## amorphous ZnSnO (atomic ratio Zn:Sn:O = 28.6:14.3:57.1)
r2SCAN+rVV10 results
remark: a learned potential made the glass; this method failed its lab check; its conductivities tend to be low
thermal conductivity at 300 K from Allen-Feldman theory: 0.805 W/m-K
α(300 K): 0.303 mm²/s